Computed values

compound & symmetry & system & theory & a [Å] & c [Å] & average distance from the dopant site to its 6 nearest neighbors [Å] & relative change in mean atomic volume [%] \\
\hline
CaY$_{2}$SnO$_{6}$ & R3, no. 146 & Zn on the Ca site, sublattice concentration 1/4 & r²SCAN & 5.647 & 14.92 & 2.368 & -1.062 \\